Computed values

Task: estimate the hybrid DFT (HSE06) result for ordered Al0.5Ga0.5P0.75As0.25 [P3m1].
Answer: theoretical smallest direct gap 2.231 eV

Q: What does DFT (LDA) give for MgSnP2O8 [C2/m]?
A: The theoretical smallest direct gap is 3.072 eV.

Task: estimate the DFT (LDA) result for SnSi5 [Cmc2_1].
Answer: theoretical smallest direct gap 0.264 eV

Q: What does hybrid DFT (HSE06) give for B2NP [I-42d] ((001) in-plane biaxial strain of -2.4%)?
A: The theoretical smallest direct gap is 3.721 eV.

Q: What does hybrid DFT (HSE06) give for ordered Ga0.6Al0.4P0.2As0.8 [R3m] (uniaxially strained by -1.6% along [11-20])?
A: The theoretical smallest direct gap is 1.915 eV, the elastic strain energy is 2.292 meV per atom and the axial stress under uniaxial loading (tensile positive) is -2.061 GPa.

Q: What does HSE06+D3(BJ) give for antimony telluride [P-1]?
A: The theoretical smallest direct gap is 0.831 eV.

Q: What does hybrid DFT (HSE06) give for BeCdGe2As4 [I-4] (-1% uniaxial strain along [001])?
A: The theoretical smallest direct gap is 1.155 eV, the elastic strain energy is 0.559 meV per atom and the axial stress under uniaxial loading (tensile positive) is -0.791 GPa.

Task: estimate the hybrid DFT (HSE06) result for K3ScCl6 [R-3].
Answer: theoretical smallest direct gap 5.898 eV

Q: What does hybrid DFT (HSE06) give for zinc-blende BeS [F-43m] (-1% biaxial strain in the (111) plane)?
A: The theoretical smallest direct gap is 6.730 eV.

Q: What does r2SCAN0 give for Be4ZnSe5 [I-4m2]?
A: The theoretical smallest direct gap is 4.522 eV.

Q: What does HISS give for hafnium monosulfide [I4_1md] ((001) in-plane biaxial strain of -2%)?
A: The theoretical smallest direct gap is 0.713 eV, the elastic strain energy is 15.62 meV per atom and the average in-plane stress (tensile positive) is -7.583 GPa.

Q: What does DD-RSH-CAM give for ordered Mg0.25Hg0.25Zn0.5S [R3m] ((0001) in-plane biaxial strain of +1.2%)?
A: The theoretical smallest direct gap is 2.464 eV.

Task: estimate the hybrid DFT (HSE06) result for In2GaN3 [P3m1].
Answer: theoretical smallest direct gap 0.975 eV

Q: What does SCAN0 give for Cd2MgS2Te [Imm2]?
A: The theoretical smallest direct gap is 2.645 eV.

Task: estimate the DD-r2SCANH result for K2CdTiO4 [I-4].
Answer: theoretical smallest direct gap 6.571 eV

Task: estimate the HSEsol result for ordered In0.25Al0.75N [P3m1] ((0001) in-plane biaxial strain of +0.8%).
Answer: theoretical smallest direct gap 2.584 eV

Task: estimate the hybrid DFT (HSE06) result for Li2YInSeS3 [Pm].
Answer: theoretical smallest direct gap 2.092 eV

Q: What does evGW0@r2SCAN give for Ba2Ta2O7 [Imma] (shear strain of +2.4% between the [001] and [010] directions)?
A: The theoretical smallest direct gap is 5.097 eV.

Q: What does hybrid DFT (HSE06) give for Sr4PbTe5 [I4/mmm]?
A: The theoretical smallest direct gap is 1.878 eV.

Task: estimate the hybrid DFT (HSE06) result for Y3Sc2InN6 [C2/m].
Answer: theoretical smallest direct gap 1.706 eV

Task: estimate the hybrid DFT (HSE06) result for magnesium acetylide [P4_2/mnm].
Answer: theoretical smallest direct gap 4.024 eV

Task: estimate the hybrid DFT (HSE06) result for CdSnSeO6 [P312].
Answer: theoretical smallest direct gap 3.201 eV

Task: estimate the DFT-PBEsol result for Sr2GeO4 [P21/m] (at 4 GPa).
Answer: theoretical smallest direct gap 3.899 eV

Task: estimate the MGGAC result for α-B [R-3m] (+2.25% uniaxial strain along [11-20]).
Answer: theoretical smallest direct gap 2.582 eV
Experimentally, B (amorphous) has a smallest direct gap of 1.38 eV (film, from spectral dependence of imaginary permittivity, optical constants).

Q: What does HISS+SOC give for AlNO4 [P21]?
A: The theoretical smallest direct gap is 9.238 eV.

Q: What does hybrid DFT (HSE06) give for RbKPdBr4 [Pmmm]?
A: The theoretical smallest direct gap is 2.637 eV.

Q: What does WC give for ordered Ge0.5Si0.5O2 [Cmmm] (+2% equibiaxial strain in (001), other strain components zero)?
A: The theoretical smallest direct gap is 2.719 eV.

Task: estimate the M06-SX result for Ga5AlP4As2 [P3m1] (uniaxially strained by +2% along [11-20]).
Answer: theoretical smallest direct gap 1.616 eV

Task: estimate the DFT (r2SCAN) result for AgCuCdSnTe4 [I-4] (keeping the AgCuZnSnTe4 lattice).
Answer: theoretical smallest direct gap 0.216 eV

Task: estimate the hybrid DFT (HSE06) result for dicopper tin trisulfide [Imm2] ((001) in-plane biaxial strain of -2%) (remark: doubtful).
Answer: theoretical smallest direct gap 0.643 eV

Task: estimate the hybrid DFT (HSE06) result for SrMgNH [R3m].
Answer: theoretical smallest direct gap 3.045 eV

Task: estimate the hybrid DFT (HSE06) result for In3PAsSb [C222].
Answer: theoretical smallest direct gap 0.376 eV and mh* (harmonic average over directions) 0.074 m₀